{"compound": "cubic diamond (carbon)", "system": "vacancy-assisted diffusion of substitutional Ga on C sites, path: the lowest for long-range travel, charge -2", "method": "hybrid DFT (HSE06)", "remark": "depends on the cell's size; the same calculation in r2SCAN missed its lab check", "migration volume ΔVm = ∂Em/∂P [Å³]": 5.1, "strain derivative of the migration barrier for biaxial strain in the (001) plane (tensile positive), minimum over orientations [meV/%]": -473, "strain derivative of the migration barrier for biaxial strain in the (001) plane (tensile positive), maximum over orientations [meV/%]": 151, "minimum strain derivative of the migration barrier over orientations, uniaxial stress along [110] (tensile strain positive) [meV/%]": -234, "upper limit over orientations of the slope of hopping barrier versus tensile strain, uniaxial loading along [110] [meV/%]": 270}